Simulation summary

r²SCAN+rVV10 run on wurtzite-type Al0.75Sc0.25N(0001) capacitor with Ta-terminated TaN(111) electrodes at zero bias, 8 cation layers, ordered alloy whose minority cations form zigzag chains, rocksalt TaN pseudomorphic to the film, single ferroelectric domain, abrupt junctions (remark: not checked against measurements; an electrode reconstructed) finished: polarisation along the film normal at mid-thickness as a proportion of its bulk value = 100 %
PBEsol ΔSCF on r²SCAN+rVV10 geometries run on hydroxyl-covered (0001) face of alpha-Al2O3 bearing 15.3 bridged OH groups per square nanometre, surface O atom (bonded to H and 2 Al, and to Al of the adsorbate; donating 2 H bonds to O; 0.2 Å above the adsorbate-free surface's top heavy atom) beside the adsorbed product of the step O-H* + AlMe3 → O-AlMe2* + CH4, adsorbed at an areal density of 0.73/nm² (remark: its lab check passed, but had no case like this; the product may have lower forms) finished: O 1s core-electron binding energy (CEBE) from the adsorbate-free substrate's vacuum level on a scale anchored to one measured line = 536.06 eV, binding energy offset of the oxygen 1s photoemission peak from the substrate's own peak = 1.72 eV
r²SCAN run on osmium in No. 194, 1/3[1-100](0001) slip, 2% biaxial compressive strain in the plane (remark: not checked against measurements) finished: unstable stacking fault energy γ_usf with relaxation only normal to the slip plane = 1319 mJ/m², fractional slip displacement at the energy maximum, relaxed only along the plane normal = 0.54, ideal shear strength (atoms relaxed only normal to the slip plane) = 25.63 GPa, γ-surface energy at the full slip vector, atoms relaxed only perpendicular to the slip plane = 728 mJ/m²
ωB97M-V/SMD//B3LYP-D4 run on aqueous-phase reaction of HCl with Ge(GeH3)3–OH (germanium cluster model) that breaks the Ge–O bond, direct mechanism with no adduct intermediate, 3 additional explicit waters, preformed etchant complex at 1 mol/L (remark: this method missed its lab check) finished: relative Gibbs energy of the pre-reactive complex (25 °C, separated reactants as zero) = 3.8 kJ mol⁻¹, ΔG(TS) vs. isolated reactants at 25 °C (Ge–Cl formation, Ge–O scission, 2 H transfers) = 24.0 kJ mol⁻¹, ΔG of the product complex vs. separated reactants (25 °C) = -17.2 kJ mol⁻¹
RPBE//rev-vdW-DF2 run on reaction Mo((CH3)3CN)2Cl2(g) → Mo(s) + 2 CH3C(CH2)CH3(g) + N2(g) + 2 HCl(g) (remark: this method missed its lab check, putting depositions too far uphill) finished: electronic energy change of the reaction, ΔE = 2.13 eV, free energy of reaction, ΔG_r, at 200 °C and a partial pressure of 1 bar for each gas = -1.14 eV, free energy of reaction, ΔG_r, at 300 °C and a partial pressure of 1 bar for each gas = -1.73 eV, free energy of reaction, ΔG_r, at 400 °C and a partial pressure of 1 bar for each gas = -2.33 eV
r²SCAN+rVV10 run on CoCp2 adsorbed on bare RuAl(110), adsorbed without dissociation, 1.00/nm² (remark: this method missed its lab check; partly dissociated, with a bond stretched by over 18%; at best metastable, as a reacted form is lower in r2SCAN+rVV10) finished: adsorption energy, defined as E(adsorbate/surface) − E(surface) − E(free adsorbate) = -2.15 eV
HSE06 run on Mg2Au in No. 62, r2SCAN-relaxed structure, b < a < c finished: specific Sharvin conductance, (111) plane = 0.720 ×10¹⁵ S/m²
rev-vdW-DF2//r²SCAN+rVV10 run on Si(111):Cl with one Cl per top Si, etch step (*Si)3SiCl + Cl(g) → (*Si)2SiCl2 + *Si• (Cl• breaking the Si-Si back bond), surface area of 1.15 nm² per cell (remark: r2SCAN+rVV10 missed its lab check on barriers; its electronic state is in doubt; semilocal DFT tends to lower or remove radicals' barriers; the etchant has already bound at the start; the saddle covers only part of the step; the saddle may be that of another motion) finished: transition-state energy relative to the final state, E_TS − E_FS = -0.05 eV
LAK on r²SCAN geometries run on a-InGaZnO (In:Ga:Zn = 1:1:2), O atom (bonded to 2 In, 1 Ga and 1 Zn; 3.37 Å from the defect) at interstitial H (charge -1; as a hydroxyl; nearest metals Zn at 2.3 Å, Zn at 2.3 Å, Ga at 2.5 Å, Ga at 2.8 Å and In at 3.0 Å) (remark: such values missed their lab check; a learned potential made the glass; metals trap two of the electrons, and in HSE06 such forms are almost never as stable as charge +1) finished: ¹⁷O C_Q = 2.21 MHz
ωB97M-V//ωB97X-D3(BJ) run on ZrCl4 + SiH2Cl2 → ZrHCl3 + SiHCl3 (gas-phase ligand exchange) (remark: not checked against measurements) finished: molar reaction enthalpy Δ_rH at T = 298 K = 99.9 kJ mol⁻¹, Gibbs free energy of reaction at 100 °C and 1 bar = 96.3 kJ mol⁻¹, Gibbs free energy of reaction at 200 °C and 1 bar = 95.0 kJ mol⁻¹, Gibbs free energy of reaction at 300 °C and 1 bar = 93.5 kJ mol⁻¹, Gibbs free energy of reaction at 400 °C and 1 bar = 92.0 kJ mol⁻¹
RPBE run on Cu(100) with a quarter monolayer of S (remark: the added element's arrangement is assumed) finished: work function φ = 5.06 eV
ωB97M-V//r²SCAN+rVV10 run on SiOCH, modeled as methylated amorphous SiO2 with 2.8 Si-CH3 and 1.4 OH per nm², reaction O-H* + Ta(NMe2)5 → O-Ta(NMe2)4* + HNMe2 (Ta(NMe2)5 = pentakis(dimethylamido)tantalum) at a full inhibitor layer of (dimethylamino)trimethylsilane (bound by SiMe3(NMe2) + H* → SiC3H9* + C2H7N; 0.7 per nm²), A = 1.45 nm² per cell (remark: not checked against measurements; one patch of a glass that a learned potential made; the slab may have a lower form) finished: transition-state energy relative to the separated reactants = 0.11 eV, activation barrier from the adsorbed state = 1.04 eV, shift of the transition-state energy by the inhibitor, inhibited less uninhibited surface, each at its best site = 0.96 eV, final-state energy with products adsorbed, relative to reactants at infinite separation = -1.31 eV, ΔE_rxn (separated reactants → separated products) = -0.72 eV